compound, symmetry, method, formation energy [eV per atom]
monoclinic Cs3La2TbTe6, C2/m, r²SCAN+rVV10, -1.73